First-principles data

Sn_Ni in NiSi(010) (Ni/Si-terminated, site depth 3.3 Å) (cell edges b₀ < a₀ < c₀) was studied in BEEF-vdW on rescaled rev-vdW-DF2 geometries (remark: the same calculation in rev-vdW-DF2 missed its lab check on pure metals; metastable, as a structure with a displaced host atom lies over 1 eV lower), where its substitution energy (Sn taken from solid α-Sn, Ni returned to ferromagnetic solid Ni) equals 3.79 eV and its segregation energy ΔE$_{seg}$ referenced to a like site 5.0 Å beneath the surface (negative values favour this site) equals -0.15 eV.
Within r²SCAN+rVV10 on rescaled rev-vdW-DF2 geometries, one hafnium atom incorporated in delta-phase Ni$_2$Si at the nickel lattice site 3.8 Å below the (100) surface terminated by nickel (cell edges b₀ < a₀ < c₀) (remark: the same calculation in rev-vdW-DF2 missed its lab check on pure metals; the clean slab may be magnetic; a whole plane shifted sideways, so it may depend on the slab's size) is found to have an incorporation energy of Hf in place of Ni with respect to crystalline Hf and ferromagnetic crystalline Ni of 1.13 eV.
Mg_Ir in Ir(111) (site depth 2.2 Å) was studied in r²SCAN+rVV10 on rescaled rev-vdW-DF2 geometries (remark: the same calculation in rev-vdW-DF2 missed its lab check on pure metals), where its ΔE$_{sub}$ (Mg from Mg(s), Ir to Ir(s)) equals -1.21 eV and its segregation energy ΔE$_{seg}$ referenced to a like site 4.4 Å beneath the surface (negative values favour this site) equals -0.63 eV.
Within BEEF-vdW on rescaled rev-vdW-DF2 geometries, a single N-for-Si substitution in the terminating Si plane of IrSi(011) (cell edges b₀ < a₀ < c₀) (remark: the same calculation in rev-vdW-DF2 missed its lab check on pure metals) is found to have a substitutional impurity formation energy (μ_N set by gaseous NH$_3$ minus 3/2 H$_2$, μ_Si by bulk solid Si) of 3.60 eV and a segregation energy ΔE$_{seg}$ referenced to a like site 4.5 Å beneath the surface (negative values favour this site) of -1.59 eV.
I in place of one Ni atom in the top plane of the ferromagnetic Ni(111) surface (structural relaxation displaces iodine from the site) was studied in r²SCAN+rVV10 on rescaled rev-vdW-DF2 geometries (remark: the same calculation in rev-vdW-DF2 missed its lab check on pure metals), where its formation energy of substitutional I on the Ni site, with μ_I from gas-phase HI − ½ H$_2$ and μ_Ni from ferromagnetic bulk Ni equals -1.25 eV and its segregation energy ΔE$_{seg}$ referenced to a like site 4.0 Å beneath the surface (negative values favour this site) equals -3.94 eV.
Within RPBE on rescaled rev-vdW-DF2 geometries, substitutional As on the Rh site 3.3 Å below the Si-terminated (011) surface of MnP-type RhSi (cell edges b₀ < a₀ < c₀) (remark: the same calculation in rev-vdW-DF2 missed its lab check on pure metals; a whole plane shifted sideways, so it may depend on the slab's size) is found to have a substitutional impurity formation energy (μ_As set by gaseous AsH$_3$ minus 3/2 H$_2$, μ_Rh by bulk solid Rh) of 2.66 eV.
a γ-TiAl(110) slab with one As-for-Al substitution in the top atomic layer of its Al-terminated surface (orientation given in four-atom-cell notation) was studied in rev-vdW-DF2 (remark: this method missed its lab check on pure metals), where its substitutional impurity formation energy (μ_As set by gaseous AsH$_3$ minus 3/2 H$_2$, μ_Al by bulk solid Al) equals -1.94 eV and its segregation energy ΔE$_{seg}$ referenced to a like site 5.5 Å beneath the surface (negative values favour this site) equals -0.81 eV.
Within rev-vdW-DF2, the CoAl(110) slab with one P atom substituted at the Co site 0.2 Å below its Al/Co-terminated surface (structural relaxation displaces phosphorus from the site) (remark: this method missed its lab check on pure metals) is found to have a substitution energy ΔE$_{sub}$ (P source: PH$_3$ gas minus 3/2 H$_2$, Co sink: bulk ferromagnetic Co) of -0.39 eV and a segregation energy ΔE$_{seg}$ referenced to a like site 4.1 Å beneath the surface (negative values favour this site) of -2.47 eV.
Within RPBE on rescaled rev-vdW-DF2 geometries, one Pt atom in Cu(110) (substitutional site, top surface layer) (remark: the same calculation in rev-vdW-DF2 missed its lab check on pure metals) is found to have a ΔE$_{sub}$ (Pt from Pt(s), Cu to Cu(s)) of -0.33 eV and a segregation energy ΔE$_{seg}$ referenced to a like site 3.7 Å beneath the surface (negative values favour this site) of 0.30 eV.
Cl_W in W(100) (site depth 4.6 Å) was studied in r²SCAN+rVV10 on rescaled rev-vdW-DF2 geometries (remark: the same calculation in rev-vdW-DF2 missed its lab check on pure metals), where its E$_{sub}$ (Cl from HCl(g) − ½H$_2$(g), W to W(s)) equals 5.77 eV.
the Mo$_3$Si(110) slab with one C atom substituted at the Mo site 2.4 Å below its Si-terminated surface was studied in BEEF-vdW on rescaled rev-vdW-DF2 geometries (remark: the same calculation in rev-vdW-DF2 missed its lab check on pure metals; a host atom moved far off its site), where its energy cost of replacing one molybdenum atom by carbon, relative to gaseous CH$_4$ less 2 H$_2$ and to solid molybdenum equals 4.10 eV and its segregation energy ΔE$_{seg}$ referenced to a like site 4.1 Å beneath the surface (negative values favour this site) equals -0.17 eV.
a single Hf_Al defect 1.1 Å beneath the Al-terminated Al$_3$Ta(110) surface was studied in RPBE on rescaled rev-vdW-DF2 geometries (remark: the same calculation in rev-vdW-DF2 missed its lab check on pure metals), where its ΔE$_{sub}$ (Hf from Hf(s), Al to Al(s)) equals 0.63 eV and its segregation energy ΔE$_{seg}$ referenced to a like site 4.0 Å beneath the surface (negative values favour this site) equals -0.02 eV.
Cl_Ti in TiSi$_2$(111) (C54 phase, Si-terminated, site depth 4.7 Å) (off-site relaxation of Cl, indices for a cell with a < b < c) was studied in r²SCAN+rVV10 on rescaled rev-vdW-DF2 geometries (remark: the same calculation in rev-vdW-DF2 missed its lab check on pure metals; the clean surface is partly reconstructed), where its E$_{sub}$ (Cl from HCl(g) − ½H$_2$(g), Ti to Ti(s)) equals 6.11 eV.
Within DFT-r2SCAN, gallium in place of an titanium atom in amorphous Ti$_{42}$C$_{17}$N$_{41}$ (mean of the per-site values) (remark: not checked against measurements; a learned potential made the glass) is found to have an energy of substitution with Ga and Ti chemical potentials taken from the bulk elements of 3.81 eV.
Within rev-vdW-DF2, a single Sn_Si defect 5.1 Å beneath the Si-terminated PtSi(011) surface (cell edges b₀ < a₀ < c₀) (remark: this method missed its lab check on pure metals) is found to have a substitution energy referenced to solid α-Sn and solid Si of 0.91 eV.
Within BEEF-vdW on rescaled rev-vdW-DF2 geometries, a substitutional boron impurity on a host site 2.3 Å below the stepped (321) face of molybdenum (structural relaxation displaces boron from the site) (remark: the same calculation in rev-vdW-DF2 missed its lab check on pure metals) is found to have a substitutional impurity formation energy (μ_B set by gaseous BH$_3$ minus 3/2 H$_2$, μ_Mo by bulk solid Mo) of 0.03 eV and a segregation energy ΔE$_{seg}$ referenced to a like site 4.0 Å beneath the surface (negative values favour this site) of -1.10 eV.
Within rev-vdW-DF2, stepped Ru(10$\bar{1}$5) with one top-plane Ru atom replaced by Hf (remark: this method missed its lab check on pure metals) is found to have a ΔE$_{sub}$ (Hf from Hf(s), Ru to Ru(s)) of -1.86 eV and a segregation energy ΔE$_{seg}$ referenced to a like site 3.9 Å beneath the surface (negative values favour this site) of -0.95 eV.
Within r²SCAN+rVV10 on rescaled rev-vdW-DF2 geometries, a single Ge-for-Si substitution in the terminating Si plane of ZrSi$_2$(021) (axes c < a < b) (remark: the same calculation in rev-vdW-DF2 missed its lab check on pure metals) is found to have a ΔE$_{sub}$ (Ge from Ge(s), Si to Si(s)) of -0.28 eV and a segregation energy ΔE$_{seg}$ referenced to a like site 5.6 Å beneath the surface (negative values favour this site) of -0.40 eV.
Within RPBE on r²SCAN geometries, copper in place of an titanium atom in amorphous Ti$_{38}$B$_{25}$N$_{37}$ (mean of the per-site values) (remark: not checked against measurements; a learned potential made the glass) is found to have an energy of substitution with Cu and Ti chemical potentials taken from the bulk elements of 2.84 eV.
Within rev-vdW-DF2, Cu_Rh in Rh(111) (site depth 2.2 Å) (remark: this method missed its lab check on pure metals) is found to have a ΔE$_{sub}$ (Cu from Cu(s), Rh to Rh(s)) of 0.30 eV and a segregation energy ΔE$_{seg}$ referenced to a like site 4.3 Å beneath the surface (negative values favour this site) of -0.22 eV.
Hf in place of one Si atom 3.0 Å below the Si-terminated NiSi2(111) surface was studied in BEEF-vdW on rescaled rev-vdW-DF2 geometries (remark: the same calculation in rev-vdW-DF2 missed its lab check on pure metals), where its ΔE$_{sub}$ (Hf from Hf(s), Si to Si(s)) equals -0.23 eV and its segregation energy ΔE$_{seg}$ referenced to a like site 4.6 Å beneath the surface (negative values favour this site) equals -0.33 eV.
Within RPBE on rescaled rev-vdW-DF2 geometries, the CoSi$_2$(111) slab with one W atom substituted at the Co site 3.8 Å below its Si-terminated surface (structural relaxation displaces tungsten from the site) (remark: the same calculation in rev-vdW-DF2 missed its lab check on pure metals; the thin clean slab is slightly more stable with its upper planes slid) is found to have an incorporation energy of W in place of Co with respect to crystalline W and ferromagnetic crystalline Co of 2.41 eV.
Within PBEsol on r²SCAN geometries, silver in place of an tungsten atom in amorphous WN (mean of the per-site values) (remark: not checked against measurements; a learned potential made the glass) is found to have an energy of substitution with Ag and W chemical potentials taken from the bulk elements of 2.36 eV.
Within RPBE on rescaled rev-vdW-DF2 geometries, P_Al in NiAl(110) (Al/Ni-terminated, site depth 4.2 Å) (remark: the same calculation in rev-vdW-DF2 missed its lab check on pure metals) is found to have a substitutional impurity formation energy (μ_P set by gaseous PH$_3$ minus 3/2 H$_2$, μ_Al by bulk solid Al) of 1.33 eV.